| Crystal | Space group | Theory | Remark | Result |
|---|---|---|---|---|
| NiFe3Co4 | P-6m2 | SevenNet-l3i5 (machine-learned potential) | - | G_VRH 67.88 GPa; Hill-averaged Young's modulus 181.2 GPa; stiffness matrix element C11 280.6 GPa; stiffness matrix element C12 176.4 GPa; stiffness matrix element C13 108.8 GPa; stiffness matrix element C33 301.5 GPa |
| Sn2Al3CoY3 | P-62m | MACE-MPA-0 (machine-learned potential) | - | G_VRH 48.32 GPa; Hill-averaged Young's modulus 120.3 GPa; stiffness matrix element C11 117.3 GPa; stiffness matrix element C12 50.45 GPa; stiffness matrix element C13 54.51 GPa; stiffness matrix element C33 162.9 GPa |
| Pb3STeSe | C2/m | r2SCAN | - | G_VRH 26.93 GPa; Hill-averaged Young's modulus 68.24 GPa; highest zone-center phonon frequency of the computed cell 189.4 1/cm; ΔH_mix relative to Pb3STe2 (P-3m1) and Pb3SSe2 (P-3m1) 13.99 meV per atom; Hill-averaged Poisson ratio 0.267; polycrystalline longitudinal sound velocity 3.279 km/s |
| ordered Mg2Zn0.5Cd0.5Zr2 | Cmmm | MACE-MPA-0 (machine-learned potential) | - | G_VRH 28.20 GPa; Hill-averaged Young's modulus 73.46 GPa; highest zone-center phonon frequency of the computed cell 238.6 1/cm; ΔH_mix relative to Mg2Zr2Zn (I4/mmm) and Mg2Zr2Cd (I4/mmm) 14.31 meV per atom; Hill-averaged Poisson ratio 0.302; polycrystalline longitudinal sound velocity 4.462 km/s |
| Sc3GaAl2N6 | Cm | PBEsol | - | G_VRH 68.25 GPa; Hill-averaged Young's modulus 179.5 GPa; Hill-averaged Poisson ratio 0.315 |
| KNaTl2Cl8 | I-4 | PBEsol | - | G_VRH 4.72 GPa; Hill-averaged Young's modulus 12.84 GPa; highest zone-center phonon frequency of the computed cell 273.1 1/cm; ΔH_mix relative to KTlCl4 (I41/a) and NaTlCl4 (I41/a) 5.107 meV per atom; Hill-averaged Poisson ratio 0.360; polycrystalline longitudinal sound velocity 2.410 km/s |
| ordered Mg0.2Hg0.4Zn0.4Te | R3m | PET-OMAD-S (machine-learned potential) | - | G_VRH 13.84 GPa; Hill-averaged Young's modulus 37.34 GPa; stiffness matrix element C11 62.41 GPa; stiffness matrix element C12 31.14 GPa; stiffness matrix element C13 27.92 GPa; stiffness matrix element C33 72.82 GPa |
| ordered TiRu2Sn0.75Ge0.25 | Pm-3m | PET-MAD-S 1.6 (machine-learned potential) | - | G_VRH 127.4 GPa; Hill-averaged Young's modulus 316.4 GPa; highest zone-center phonon frequency of the computed cell 329.2 1/cm; ΔH_mix relative to TiRu2Ge (Fm-3m) and TiRu2Sn (Fm-3m) 6.288 meV per atom; Hill-averaged Poisson ratio 0.241; polycrystalline longitudinal sound velocity 6.131 km/s |
| ordered CaSe0.25Te0.75 | Cmmm | PBEsol | - | G_VRH 27.33 GPa; Hill-averaged Young's modulus 67.64 GPa; Hill-averaged Poisson ratio 0.237 |
| NbSr4Sb3O14 | Cm | SevenNet-l3i5 (machine-learned potential) | - | G_VRH 56.14 GPa; Hill-averaged Young's modulus 145.5 GPa; highest zone-center phonon frequency of the computed cell 803.0 1/cm; Hill-averaged Poisson ratio 0.296; polycrystalline longitudinal sound velocity 6.014 km/s; aggregate shear-wave velocity VS 3.238 km/s |
| Ga6Cu6Zr | Immm | MACE-MPA-0 (machine-learned potential) | - | G_VRH 52.69 GPa; Hill-averaged Young's modulus 135.9 GPa; Hill-averaged Poisson ratio 0.290 |
| SrLi2O2 | P-3m1 | PBEsol | - | G_VRH 53.43 GPa; Hill-averaged Young's modulus 132.3 GPa; stiffness matrix element C11 138.3 GPa; stiffness matrix element C12 43.22 GPa; stiffness matrix element C13 54.79 GPa; stiffness matrix element C33 184.1 GPa |
| La5P4S | I4/mmm | SevenNet-0 (machine-learned potential) | - | G_VRH 31.08 GPa; Hill-averaged Young's modulus 81.26 GPa; stiffness matrix element C11 107.8 GPa; stiffness matrix element C12 63.18 GPa; stiffness matrix element C13 38.07 GPa; stiffness matrix element C33 137.9 GPa |
| Mn5Si | P-62m | PET-OMat-S (machine-learned potential) | - | G_VRH 63.14 GPa; Hill-averaged Young's modulus 164.7 GPa; stiffness matrix element C11 242.4 GPa; stiffness matrix element C12 156.2 GPa; stiffness matrix element C13 41.41 GPa; stiffness matrix element C33 302.9 GPa |
| ordered Rb0.5K0.5MnCl3 | Cmmm | r2SCAN | - | G_VRH 16.86 GPa; Hill-averaged Young's modulus 43.75 GPa; highest spin magnetic moment among all atomic sites 4.556 μ_B; ΔH_mix relative to KMnCl3 (P4/mbm) and RbMnCl3 (P4/mbm) 3.021 meV per atom; Hill-averaged Poisson ratio 0.297; polycrystalline longitudinal sound velocity 4.463 km/s |
| Mn8Be6Si6O24SeS | P23 | PBEsol | not the ground state | G_VRH 43.04 GPa; Hill-averaged Young's modulus 115.6 GPa; highest zone-center phonon frequency of the computed cell 981.8 1/cm; highest spin magnetic moment among all atomic sites 4.153 μ_B; ΔH_mix relative to Be3Mn4Si3O12S (P-43n) and Be3Mn4Si3O12Se (P-43n) 0.724 meV per atom; Hill-averaged Poisson ratio 0.343 |
| antiperovskite Ba3SnO | Pm-3m | PBEsol | - | G_VRH 28.15 GPa; Hill-averaged Young's modulus 68.76 GPa; stiffness matrix element C11 78.91 GPa; stiffness matrix element C12 22.22 GPa; stiffness matrix element C44 28.02 GPa; Hill-averaged Poisson ratio 0.221 |
| Ni3Co | Imm2 | MEAM (force field) | - | G_VRH 94.33 GPa; Hill-averaged Young's modulus 245.1 GPa; Hill-averaged Poisson ratio 0.299; polycrystalline longitudinal sound velocity 6.089 km/s; aggregate shear-wave velocity VS 3.261 km/s; elastic-constant Debye temperature TD 487.6 K |
| Ti4C3Bi | R-3m | MACE-MPA-0 (machine-learned potential) | doubtful: the cell is unstable against strain in DFT | G_VRH 109.8 GPa; Hill-averaged Young's modulus 279.3 GPa; stiffness matrix element C11 371.1 GPa; stiffness matrix element C12 118.1 GPa; stiffness matrix element C13 117.7 GPa; stiffness matrix element C33 389.4 GPa |
| SnCdPb2Te4 | P2/m | LDA | - | G_VRH 24.95 GPa; Hill-averaged Young's modulus 64.43 GPa; Hill-averaged Poisson ratio 0.291 |
| SiGe4C3 | I-42m | r2SCAN | - | G_VRH 117.4 GPa; Hill-averaged Young's modulus 277.4 GPa; stiffness matrix element C11 262.4 GPa; stiffness matrix element C12 85.00 GPa; stiffness matrix element C13 88.36 GPa; stiffness matrix element C33 256.5 GPa |
| TaMnFeSn | F-43m | PET-OMat-S (machine-learned potential) | - | G_VRH 114.6 GPa; Hill-averaged Young's modulus 292.4 GPa; stiffness matrix element C11 362.7 GPa; stiffness matrix element C12 143.9 GPa; stiffness matrix element C44 118.3 GPa; Hill-averaged Poisson ratio 0.275 |
| ordered Zn2S0.5Se0.5Po | I-42m | PET-MAD-S 1.6 (machine-learned potential) | - | G_VRH 23.66 GPa; Hill-averaged Young's modulus 61.65 GPa; stiffness matrix element C11 71.44 GPa; stiffness matrix element C12 42.59 GPa; stiffness matrix element C13 41.85 GPa; stiffness matrix element C33 74.12 GPa |
| La6As3BiSb2 | C2/m | SevenNet-l3i5 (machine-learned potential) | - | G_VRH 27.35 GPa; Hill-averaged Young's modulus 70.28 GPa; highest zone-center phonon frequency of the computed cell 139.6 1/cm; ΔH_mix relative to La2AsBi (P4/mmm) and La2AsSb (P4/mmm) -0.711 meV per atom; Hill-averaged Poisson ratio 0.285; polycrystalline longitudinal sound velocity 3.774 km/s |